First-principles data

the first intermediate in the aqueous cleavage of the Si-Ge bond of Si(GeH3)F2-GeH3 (a cluster model of SiGe) by OH⁻, 3 further explicit waters, etchant at 1 mol/L, associative path; at this point: adduct; B3LYP-D4/C-PCM; Si(central)–Ge(leaving) bond length: 2.405 Å; new-bond length d(Si–O): 1.700 Å; angle of the new bond relative to the bond to the leaving group: 119 °
L10 CdPt, r2SCAN-relaxed structure; r2SCAN + SOC + Boltzmann transport with a constant mean free path (remark: the same calculation in r2SCAN missed its lab check; the mean Hall coefficient's sign depends on the scattering that is assumed); ordinary Hall coefficient R_0 at 295 K in a weak field parallel to a (negative for electron-like carriers): -0.600 ×10⁻¹⁰ m³/C; R_H (ordinary, B → 0, B ∥ c, T = 295 K, negative if electron-like): 4.02 ×10⁻¹⁰ m³/C; ordinary R_H at 295 K (low-field limit, directional average, negative if electron-like): 0.941 ×10⁻¹⁰ m³/C
the aqueous oxidation of the Si-Si bond of Si(OH)3-SiH3 (a cluster model of silicon) by HO2⁻, 4 further explicit waters, etchant at 1 mol/L, multistep oxidation; r2SCAN-D4/SMD//B3LYP-D4 (remark: this method missed its lab check); Gibbs free energy barrier at 25 °C (largest rise from the reactants or any preceding minimum): 41.2 kJ/mol; log10 of the pseudo-first-order Eyring rate constant per bond in s⁻¹ at 25 °C and 1 mol/L etchant: 5.6
4H-SiC, defect pair of substitutional oxygen on the carbon site and a silicon vacancy, 4H polytype, charge 0, spin 1, on the hexagonal site of C and the quasi-cubic site of Si, about Cs symmetry, nucleus: C with 3 Si at 1.82 to 1.84 Å, with the most spin, mean of 2 alike; DD-PBE0 on HSE06 geometries; ¹³C isotropic hyperfine parameter a_iso: 57.4 MHz; dipolar ¹³C hyperfine coupling constant T (A∥ = a_iso + 2T): 24.0 MHz; N↑ − N↓ in the atom's Voronoi cell: 0.553 electrons
clean (110) surface of copper, etch step HF(g) → F (on 2 Cu) + H (on 3 Cu) (HF breaking its H-F bond), 1.08 nm² surface cell; r2SCAN+rVV10 (remark: not checked against measurements); reaction barrier with respect to the adsorbed reactant: 0.38 eV; transition-state energy relative to the separated reactants: 0.03 eV; E_a,rev: 1.05 eV
the reaction IrCl3* + B* → IrCl2* + BCl* on Ir(111); harmonic transition-state theory on RPBE//rev-vdW-DF2; log10 of the forward rate constant in site⁻¹ s⁻¹ at 200 °C and unit coverages: 4.9; log10 of the forward rate constant in site⁻¹ s⁻¹ at 300 °C and unit coverages: 6.3; log10 of the forward rate constant in site⁻¹ s⁻¹ at 400 °C and unit coverages: 7.3
gas-phase reaction Sn(OtBu)4 + H2S → Sn(OtBu)3(SH) + tBuOH; ωB97M(2)//PBE0-D3(BJ) (remark: not checked against measurements); ΔrH(298 K): -20.9 kJ/mol
*NH₃ + *O → *NH₂ + *OH on Ru(101̄5); harmonic transition-state theory on optB88-vdW//rev-vdW-DF2 (remark: the same calculation in rev-vdW-DF2 missed its lab check on barriers); log10 of the forward rate constant in site⁻¹ s⁻¹ at 200 °C and unit coverages: 3.2; log10 of the forward rate constant in site⁻¹ s⁻¹ at 300 °C and unit coverages: 4.8; log10 of the forward rate constant in site⁻¹ s⁻¹ at 400 °C and unit coverages: 5.9; log10 of the site-normalized backward rate constant in s⁻¹ at unit coverages, 300 °C: 3.4
Al in place of Zr paired with a vacancy of O at the 180° domain wall on (100) in polar orthorhombic (Pca21) ZrO2, with the tetragonal pattern reversed and the polar layers in register, charge +1, defect at (0, 0, 0) and (0.25, -0.25, 0.25) of the non-polar parent's cell, 3-fold O site, one defect per 51 Å² of wall; HSE06 on r2SCAN+rVV10 geometries (remark: not checked against measurements; the defect changes its form as the wall passes; a layer can be half reversed, so the wall's places are only nominal; uncorrected for its images' field, which can attract the wall); binding energy of the defect to the domain wall, positive for attraction: 1.122 eV
amorphous In-Ga-Zn-O (In:Ga:Zn = 2:1:1), O atom (bonded to 1 In, 1 Ga and 1 Zn; 3.68 Å from the defect) at an O vacancy holding two H (charge +2; as one H on metal and a hydroxyl; the missing O was bonded to 1 In, 1 Ga and 2 Zn; nearest metals In at 1.8 Å, Zn at 2.0 Å, Zn at 2.2 Å, Ga at 2.4 Å and Zn at 3.6 Å); LAK on r2SCAN geometries (remark: such values missed their lab check; a learned potential made the glass); C_Q(¹⁷O): -3.90 MHz
gaseous AlMe(OH2)⁺, doublet, cation of: aqua(methyl)aluminium; ωB97X-D3(BJ); vibrational zero-point energy: 1.646 eV; lowest harmonic vibrational frequency: 83 cm⁻¹; max. harmonic vib. freq.: 3826 cm⁻¹
bare wurtzite ZnO(10-10), ligand transfer O* + SO2Cl2 → O-SO2Cl* + Cl*, which hands Cl to a top Zn atom (originally bonded to 3 O), 1.34 nm² cell; RPBE//r2SCAN+rVV10 (remark: not checked against measurements); reaction barrier with respect to the adsorbed reactant: 0.58 eV; transition-state energy relative to the separated reactants: 0.75 eV; E_a,rev: 2.51 eV; highest overall barrier between any state and a later state on the energy profile: 0.75 eV
cubic Al (Fm3̄m), (111) cleavage with Se replacing Al atoms at the fracture plane, Γ_Se = 3.63 nm⁻² (1 per 4 primitive 2D cells), cell charge q = 0, cleaved between atomic planes spaced by 2.30 Å; r2SCAN; cohesive stress at a rigid separation of 0.25 Å: 6.60 GPa; cohesive stress at a rigid separation of 0.45 Å: 8.13 GPa; cohesive stress at a rigid separation of 0.5 Å: 8.19 GPa; cohesive stress at a rigid separation of 0.65 Å: 7.88 GPa; cohesive stress at a rigid separation of 0.9 Å: 6.74 GPa; cohesive stress at a rigid separation of 1.4 Å: 4.22 GPa
α-cristobalite SiO₂(101) with OSiMe3 and OH coverages of 2.4 and 2.4 nm⁻², C atom (in C4H8O; bonded to 3 H and C) of reacted butanal (turned into C5H11O (with CH3 from the slab, on Si)), adsorbate coverage of 0.61 per nm²; PBEsol ΔSCF on r2SCAN+rVV10 geometries (remark: not checked against measurements; one of several forms of this termination; other products may be lower); core-level C 1s binding-energy shift (relative to C bonded to 3 H and C in gaseous butanal): -0.97 eV
intermediate of the gas-phase protolysis Ru(EtCp)(dmpd) + HI → Ru(EtCp)I + Hdmpd, singlet, whose only reacting bonds are the old Ru-C and the new H-C; Hdmpd: 2,4-dimethyl-1,3-pentadiene, dmpd: 2,4-dimethylpentadienyl; ωB97X-D3(BJ); H-C internuclear distance for the bond formed in going from reactants to products: 1.21 Å; MBO of the H–C bond that forms in the reaction: 0.64
AlN(0001), with NH2 on three in four of the top Al atoms and NH3 on the rest, surface N atom (bonded to 2 H and Al, and to Ga of the adsorbate; accepting 2 H bonds from N, donating 2 H bonds to N; 0.1 Å above the adsorbate-free surface's top heavy atom) beside intact adsorbed GaMe3, coverage 1.00 per nm²; r2SCAN on r2SCAN+rVV10 geometries (remark: the slab has an unscreened polarization field); ground-state partial charge on N from Bader analysis: -1.64 e; Q_Bader of N (final state, incl. core-hole charge): -1.44 e
Ta4N5 (I4/m), Ag migration by the interstitial mechanism; optB86b-vdW on r2SCAN geometries (remark: not checked against measurements; a lower path may be missing); activation energy for migration in the [001] direction: 4.21 eV; upper bound on the migration barrier for three-dimensional diffusion: 4.67 eV; solution energy at the highest saddle point, relative to bulk Ag: 8.54 eV
periclase (MgO), defect pair of substitutional carbon on the oxygen site and an oxygen vacancy, in the most stable geometry along its diffusion pathway; r2SCAN (remark: not checked against measurements); relaxation volume ΔV_rel of the 0 charge state: 9.7 Å3
hydroxylated monoclinic ZrO₂(1̄11) with 4.5 bridging OH nm⁻², reaction O-H* + Mo(NMe2)4 → O-Mo(NMe2)3* + HNMe2 (Mo(NMe2)4 = tetrakis(dimethylamido)molybdenum), lateral cell area 1.33 nm², under 10 Pa of gas; transition-state theory on optB88-vdW//r2SCAN+rVV10 (remark: r2SCAN+rVV10 missed its lab check on sticking probabilities; a lower path may exist; includes a rearrangement of the surface; its electronic state is in doubt); activation energy of the reaction from the adsorbed state, from the local Arrhenius slope at 250 °C: 0.36 eV; decadic logarithm of the rate coefficient in s⁻¹ for reaction out of the adsorbed state at 250 °C: 8.9
monoclinic HfO2 (P21/c), F on O's site, charge 0, spin 1/2, on the O site with 3 Hf at a mean 2.08 Å, about C1 symmetry, nucleus: Hf with 7 O at 2.07 to 2.25 Å, 3.2 Å from the atom with the most spin; PBEsol on HSE06 geometries; N↑ − N↓ in the atom's Voronoi cell: 0.135 electrons
Si-O scission by HF with HOAc (aqueous, SiO₂ modeled as the cluster Si(OSiH₃)(OH)₂-OSiH₃), associative reaction path, 1 M etchant as a preformed complex, 3 added explicit waters; r2SCAN-D4/SMD//B3LYP-D4 (remark: this method missed its lab check); Gibbs free energy barrier at 25 °C (largest rise from the reactants or any preceding minimum): 45.8 kJ/mol; log₁₀(k_TST/s⁻¹) per bond (25 °C, [preassociated etchant] = 1 M): 4.8
antipolar orthorhombic (Pbca) Hf0.5Zr0.5O2 with La on 3.12% of the cation sites, Al on 3.12% of the cation sites and compensating vacancies on 1.56% of the O sites, stress-free, one quasi-random Hf15Zr15LaAlO63 cell; r2SCAN (remark: not checked against measurements); min(a_pc, b_pc, c_pc): 5.026 Å; b_pc (a_pc ≤ b_pc ≤ c_pc): 5.088 Å; pseudocubic long-axis length: 5.244 Å
m-Hf₀.₅Zr₀.₅O₂ (001) slab in vacuum (P21/c, 6 cation layers), alternating Hf/Zr layers, coverage of 2 HF per 27 Å² surface cell on each side; r2SCAN on r2SCAN+rVV10 geometries (remark: not checked against measurements; sensitive to the arrangement of H); absolute value of the vacuum-level discontinuity across the film: 1.25 eV
single Hf adatom on a free-standing pristine 1H-NbS₂ monolayer, at the energy maximum along the penetration reaction coordinate; rev-vdW-DF2; energy required to deform the sheet: 6.45 eV